DFT results

formula, space group, case, theory, remark, result
tetragonal Al₄Ni₃Ru₂Ti(110), "P4mm, tetragonal", 4.2 Å slab, r²SCAN, -, DOS within ~0.2 eV of E_F 0.600 states/eV per atom
monoclinic Pt₃Sn₄(001), "C2/m, monoclinic", 10.8 Å slab, MS-PBEl, -, work function Φ 4.47 eV
trigonal C₃MoSiTi, "P3m1, trigonal", "Va_Mo[0] center (site 2 of 2), cell size N_atoms = 48", r²SCAN, -, average outward breathing displacement of the defect's nearest neighbours 0.149 angstrom; largest displacement of a host atom 0.246 angstrom
trigonal CN₂VZr₂, "P3m1, trigonal", -, r²SCAN, -, DOS within ~0.4 eV of E_F 0.402 states/eV per atom
orthorhombic Ca₈InMg₂(100), "Imm2, orthorhombic", 8.2 Å slab, HSE03, -, work function Φ 3.00 eV
tetragonal palladium sulfide, -, "In_Pd center (site 2 of 3), 1 of 16 replaced", r²SCAN, -, "lattice constant a 6.557 angstrom; unit-cell parameter c 6.614 angstrom; ⟨d_NN⟩ (dopant site, 4-fold coordination) 2.581 angstrom; volumetric strain based on volume per atom 2.251 %"
cubic AlCuHfRh, "F-43m, cubic", "Sc_Hf center, 1 of 8 replaced", r²SCAN, -, "lattice constant a 6.225 angstrom; ⟨d_NN⟩ (dopant site, 8-fold coordination) 2.712 angstrom; volumetric strain based on volume per atom -0.066 %"
orthorhombic AgBaMg, "Fmmm, orthorhombic", -, r²SCAN, -, lattice constant a 6.687 angstrom; b-axis lattice constant 6.689 angstrom; unit-cell parameter c 17.03 angstrom; mass density 4.701 g/cc; mean distance to the closest neighbouring atom 3.117 angstrom; avg. distance from Ba to its 9 NNs 3.668 angstrom
monoclinic I₆SnSr₂, "C2/m, monoclinic", "nanosheet, 1 ML", HSE06+D3, -, mean distance to the closest neighbouring atom 3.240 angstrom; distance between the outermost atomic planes 3.629 angstrom; lattice constant a 4.701 angstrom; b-axis lattice constant 24.51 angstrom
tetragonal Ag₄CoSc₅(110), "P4/mmm, tetragonal", 4.6 Å slab, BEEF-vdW, doubtful, net magnetization 0.00 μ_B/atom
Hg4ZnSe4Te, Imm2, "(010) surface, 8.7 Å film", HSE, -, ionization potential (IP) 5.54 eV
KLi2AsBr6, R-3, "(11-20) surface, 13.4 Å film", HSE, -, CBM depth below vacuum 3.69 eV
rhombohedral AcHO(10-10), "R-3m, rhombohedral", 6.0 Å slab, HSE, -, calculated band-gap energy 2.50 eV
monoclinic Ag₂Au₃In₂(100), "C2/m, monoclinic", 11.8 Å slab, MS-PBEl, doubtful: it includes the strain energy of another functional's geometry, specific surface energy 0.64 J/m^2
Cd2OSe, I-42d, "(110) surface, 5.9 Å film", HSE, -, specific surface energy 0.45 J/m^2
Mg3ZrAu2, Pmc21, "(110) surface, 12.1 Å film", HISS, doubtful: it includes the strain energy of another functional's geometry, specific surface energy 1.30 J/m^2